formula  system  theory  remark  result
bare Ru(0001)  triethylaluminium adsorbed, 1.01 nm² cell  transition-state theory on r²SCAN+rVV10  -  k_B T² d ln k_des/dT for molecular desorption at 250 °C 2.95 eV; log10 A (s⁻¹), molecular desorption, 250 °C 19.5; lg(k_des/s⁻¹), molecular desorption, T = 150 °C -15.7; lg(k_des/s⁻¹), molecular desorption, T = 250 °C -9.0; lg(k_des/s⁻¹), molecular desorption, T = 350 °C -4.4; lg(k_des/s⁻¹), molecular desorption, T = 450 °C -1.1
Pt (111), bare  HfCl4 adsorbed on a full inhibitor layer of (dimethylamino)trimethylsilane (bound by SiMe3(NMe2) → SiC5H14N* + ½ H2; 1.8 per nm²), 1.67 nm² cell  transition-state theory on r²SCAN+rVV10  not checked against measurements; it binds more strongly between the inhibitors; rates may be too high at low temperature; with estimated vibrations  k_B T² d ln k_des/dT for molecular desorption at 250 °C 0.40 eV; log10 A (s⁻¹), molecular desorption, 250 °C 16.5; lg(k_des/s⁻¹), molecular desorption, T = 150 °C 11.7; lg(k_des/s⁻¹), molecular desorption, T = 250 °C 12.6
bare (100) face of TiN  (1-ethyl-1,4-cyclohexadiene)(ethylbenzene)ruthenium adsorbed on a full inhibitor layer of trimethoxy(propyl)silane (bound by Si(nPr)(OMe)3 → SiC5H13O2* + CH3O*; 1.7 per nm²), less one molecule per cell,, 1.78 nm² cell  transition-state theory on rev-vdW-DF2//r²SCAN+rVV10  not checked against measurements; with estimated vibrations  k_B T² d ln k_des/dT for molecular desorption at 250 °C 0.83 eV; lg(k_des/s⁻¹), molecular desorption, T = 150 °C 9.2; lg(k_des/s⁻¹), molecular desorption, T = 250 °C 11.1; lg(k_des/s⁻¹), molecular desorption, T = 350 °C 12.4
a-MoO3 surface (4.1 OH nm⁻²) representing the native oxide of molybdenum  butanethiol adsorbed, 1.46 nm² cell  transition-state theory on rev-vdW-DF2//r²SCAN+rVV10  not checked against measurements; one patch of a glass that a learned potential made  k_B T² d ln k_des/dT for molecular desorption at 250 °C 0.70 eV; lg(k_des/s⁻¹), molecular desorption, T = 150 °C 9.3; lg(k_des/s⁻¹), molecular desorption, T = 250 °C 10.9; lg(k_des/s⁻¹), molecular desorption, T = 350 °C 12.0; lg(k_des/s⁻¹), molecular desorption, T = 450 °C 12.8
amorphous SiO2 with 4.1 OH per nm²  isopropoxodimethylaluminium adsorbed on a full inhibitor layer of (dimethylamino)trimethylsilane (bound by SiMe3(NMe2) + H* → SiC3H9* + C2H7N; 2.8 per nm²), 1.45 nm² cell  transition-state theory on ωB97M-V//r²SCAN+rVV10  not checked against measurements; one patch of a glass that a learned potential made; the slab has a lower form; with estimated vibrations  k_B T² d ln k_des/dT for molecular desorption at 250 °C 0.63 eV; lg(k_des/s⁻¹), molecular desorption, T = 150 °C 10.0; lg(k_des/s⁻¹), molecular desorption, T = 250 °C 11.5; lg(k_des/s⁻¹), molecular desorption, T = 350 °C 12.4
β-Si3N4(0001) with 6.0 × 10¹⁴ cm⁻² OH and 6.0 × 10¹⁴ cm⁻² NH  dimethylbis(methylcyclopentadienyl)hafnium adsorbed, 1.50 nm² cell  transition-state theory on optB88-vdW//r²SCAN+rVV10  not checked against measurements; the slab has a lower form  k_B T² d ln k_des/dT for molecular desorption at 250 °C 0.80 eV; lg(k_des/s⁻¹), molecular desorption, T = 150 °C 8.3; lg(k_des/s⁻¹), molecular desorption, T = 250 °C 10.2; lg(k_des/s⁻¹), molecular desorption, T = 350 °C 11.4; lg(k_des/s⁻¹), molecular desorption, T = 450 °C 12.3
non-crystalline HfO2 with 6.7 surface OH groups per square nanometer  HfCl4 adsorbed on a full inhibitor layer of hexanethiol (bound by HexSH + OH* → C6H13S* + H2O; 4.2 per nm²), 1.19 nm² cell  transition-state theory on HSE06-D3(BJ)//r²SCAN+rVV10  not checked against measurements; one patch of a glass that a learned potential made; the adsorbed precursor has a lower state, perhaps behind a barrier; with estimated vibrations  k_B T² d ln k_des/dT for molecular desorption at 250 °C 1.14 eV; lg(k_des/s⁻¹), molecular desorption, T = 150 °C 4.6; lg(k_des/s⁻¹), molecular desorption, T = 250 °C 7.2; lg(k_des/s⁻¹), molecular desorption, T = 350 °C 9.0
amorphous Al2O3 with 7.2 OH per nm²  trimethoxy(phenyl)silane adsorbed, 2.22 nm² cell  transition-state theory on optB88-vdW//r²SCAN+rVV10  not checked against measurements; one patch of a glass that a learned potential made; the slab has a lower form  k_B T² d ln k_des/dT for molecular desorption at 250 °C 1.70 eV; lg(k_des/s⁻¹), molecular desorption, T = 150 °C 0.6; lg(k_des/s⁻¹), molecular desorption, T = 250 °C 4.5; lg(k_des/s⁻¹), molecular desorption, T = 350 °C 7.1; lg(k_des/s⁻¹), molecular desorption, T = 450 °C 9.0
W (110), bare  Hf(NO3)4 adsorbed on a full inhibitor layer of bis(dimethylamino)dimethylsilane (bound by SiMe2(NMe2)2 → SiC4H12N* + C2H6N*; 1.3 per nm²), 1.48 nm² cell  transition-state theory on r²SCAN+rVV10  not checked against measurements; the adsorbed precursor is ionized, so this holds only at about one per cell; with estimated vibrations  k_B T² d ln k_des/dT for molecular desorption at 250 °C 0.85 eV; log10 A (s⁻¹), molecular desorption, 250 °C 17.7; lg(k_des/s⁻¹), molecular desorption, T = 150 °C 7.5; lg(k_des/s⁻¹), molecular desorption, T = 250 °C 9.5; lg(k_des/s⁻¹), molecular desorption, T = 350 °C 10.8
Mo (110), bare  MoO2Cl2 adsorbed on a full inhibitor layer of butanoic acid (bound by nPrCOOH → C4H7O* + O* + ½ H2; 3.9 per nm²), less one molecule per cell,, 1.54 nm² cell  transition-state theory on optB88-vdW//r²SCAN+rVV10  not checked against measurements; with estimated vibrations  k_B T² d ln k_des/dT for molecular desorption at 400 °C 2.42 eV; lg(k_des/s⁻¹), molecular desorption, T = 250 °C -5.2; lg(k_des/s⁻¹), molecular desorption, T = 400 °C 0.1; lg(k_des/s⁻¹), molecular desorption, T = 550 °C 3.3
amorphous TiO2 with 4.1 OH per nm²  MoO2Br2 adsorbed, 1.46 nm² cell  transition-state theory on rev-vdW-DF2//r²SCAN+rVV10  not checked against measurements; one patch of a glass that a learned potential made  k_B T² d ln k_des/dT for molecular desorption at 250 °C 0.89 eV; lg(k_des/s⁻¹), molecular desorption, T = 150 °C 7.9; lg(k_des/s⁻¹), molecular desorption, T = 250 °C 10.0; lg(k_des/s⁻¹), molecular desorption, T = 350 °C 11.3; lg(k_des/s⁻¹), molecular desorption, T = 450 °C 12.3
non-crystalline Ta2O5 with 4.7 surface OH groups per square nanometer  butanethiol adsorbed, 1.27 nm² cell  transition-state theory on ωB97M-V//r²SCAN+rVV10  not checked against measurements; one patch of a glass that a learned potential made; the slab has a lower form  k_B T² d ln k_des/dT for molecular desorption at 250 °C 1.19 eV; lg(k_des/s⁻¹), molecular desorption, T = 150 °C 4.0; lg(k_des/s⁻¹), molecular desorption, T = 250 °C 6.7; lg(k_des/s⁻¹), molecular desorption, T = 350 °C 8.5; lg(k_des/s⁻¹), molecular desorption, T = 450 °C 9.8